According to HSE06 hybrid DFT, a palladium-on-platinum substitution (4-fold site) in orthorhombic Pt₃CoLa₂Ge₄ (No. 21) (substituted fraction x = 1/9) has an electronic density of states near the Fermi level (within about 0.4 eV) of 0.381 states/eV per atom, a spin polarization around the Fermi energy of -6.07 %, a cell spin magnetic moment of 5.778 μB and a maximum local spin moment of 1.928 μB.
According to HSE06 hybrid DFT, a fluorine-on-nitrogen substitution (site 2 of 2) in monoclinic MoSc₅N₆ (No. 12) (substituted fraction x = 1/18) (remark: doubtful: the cells may differ in a second way, such as a distortion that only some of them made, so their differences needn't come from the stated change) has an electronic density of states near the Fermi level (within about 0.4 eV) of 0.185 states/eV per atom.
According to BEEF-vdW, Pt substituting for Au (9-fold site) in Sr3Mg4Au4 (Immm) (1 in 12) has an electronic density of states near the Fermi level (within about 0.4 eV) of 0.479 states/eV per atom.
At the SCAN+rVV10 level, a hafnium-on-scandium substitution in tetragonal PtRh₂Sc (No. 123) (substituted fraction x = 1/8) shows an electronic density of states near the Fermi level (within about 0.4 eV) of 0.780 states/eV per atom.
At the HSE06 hybrid DFT level, a bismuth-on-niobium substitution in A15 InNb₃ (substituted fraction x = 1/24) shows an electronic density of states near the Fermi level (within about 0.4 eV) of 0.768 states/eV per atom.
According to AM05, a rhodium-on-cobalt substitution in cubic AgCo₄Hf (No. 216) (substituted fraction x = 1/16) has an electronic density of states near the Fermi level (within about 0.4 eV) of 1.238 states/eV per atom, a spin polarization around the Fermi energy of -60.84 % and a maximum local spin moment of 1.364 μB.
At the r2SCAN meta-GGA level, Pb substituting for Fe (6-fold site) in Fe3O4 (I41/amd) (1 in 12) shows an electronic density of states near the Fermi level (within about 0.4 eV) of 0.456 states/eV per atom, a spin polarization around the Fermi energy of -93.63 %, a cell spin magnetic moment of 50.05 μB and a maximum local spin moment of 3.946 μB.
According to DFT (PBEsol), a neutral Mg vacancy (site 5 of 5) in Mg15Sc (P-6m2) (48-atom cell) has an electronic density of states near the Fermi level (within about 0.4 eV) of 0.502 states/eV per atom.
At the HSE06 hybrid DFT level, a nickel-on-tungsten substitution in delta-tungsten mononitride (No. 187) (substituted fraction x = 1/18) shows an electronic density of states near the Fermi level (within about 0.4 eV) of 0.330 states/eV per atom.
According to r2SCAN+SOC, triclinic In₂Pd₄LaSr₉ (No. 1) (closely spaced impurity pair) has an electronic density of states near the Fermi level (within about 0.4 eV) of 0.591 states/eV per atom.
At the DFT (PBEsol) level, Sc7BiTe2Se2 (P1) (far pair) shows an electronic density of states near the Fermi level (within about 0.4 eV) of 0.902 states/eV per atom.
At the HSE06 hybrid DFT level, a neutral magnesium-site vacancy in rhombohedral ZnAuMgBa (No. 160) (32-atom supercell) shows an electronic density of states near the Fermi level (within about 0.4 eV) of 0.491 states/eV per atom.
At the HSE06 hybrid DFT level, a neutral vanadium-site vacancy in tetragonal GaMnV (No. 107) (27-atom supercell) shows an electronic density of states near the Fermi level (within about 0.4 eV) of 0.429 states/eV per atom.
At the DFT-LDA level, orthorhombic VCl₂I (No. 38) shows an electronic density of states near the Fermi level (within about 0.4 eV) of 0.670 states/eV per atom, a spin polarization around the Fermi energy of 80.43 % and a maximum local spin moment of 1.866 μB.
According to HSE06 hybrid DFT, a cadmium-on-silver substitution in tetragonal In₅AgY (No. 123) (substituted fraction x = 1/4) has an electronic density of states near the Fermi level (within about 0.4 eV) of 0.342 states/eV per atom.
According to r2SCAN+rVV10, orthorhombic Y₂Ge₅ (No. 59) has an electronic density of states near the Fermi level (within about 0.4 eV) of 0.363 states/eV per atom.
At the WC level, an indium-on-tin substitution in hexagonal SnAgSc (No. 186) (substituted fraction x = 1/12) shows an electronic density of states near the Fermi level (within about 0.4 eV) of 0.288 states/eV per atom.
According to DFT (PBEsol), a neutral Si vacancy in Y2Rh3Si (R-3m) (24-atom cell) has an electronic density of states near the Fermi level (within about 0.4 eV) of 0.515 states/eV per atom.
According to r2SCAN meta-GGA, a neutral Pd vacancy in MgPd2Cu (P4/mmm) (32-atom cell) has an electronic density of states near the Fermi level (within about 0.4 eV) of 0.261 states/eV per atom.
According to BEEF-vdW, a neutral molybdenum-on-palladium antisite in cubic Pd₁₂Mo (No. 204) (26-atom supercell) has an electronic density of states near the Fermi level (within about 0.4 eV) of 1.013 states/eV per atom.
At the BEEF-vdW level, Ba2Rh5Ge4 (Fmmm) shows an electronic density of states near the Fermi level (within about 0.4 eV) of 0.429 states/eV per atom.
At the HSE06 hybrid DFT level, an antimony-on-niobium substitution in trigonal NbTi₂Zr₃N₆ (No. 156) (substituted fraction x = 1/4) shows an electronic density of states near the Fermi level (within about 0.4 eV) of 0.297 states/eV per atom.
According to r2SCAN meta-GGA, an iridium-on-cobalt substitution in cubic CoInSb (No. 216) (substituted fraction x = 1/8) has an electronic density of states near the Fermi level (within about 0.4 eV) of 0.653 states/eV per atom.
According to MS-PBEl, a neutral zinc-on-platinum antisite in hexagonal Zn₃Pt₂Sc (No. 191) (36-atom supercell) has an electronic density of states near the Fermi level (within about 0.4 eV) of 0.469 states/eV per atom.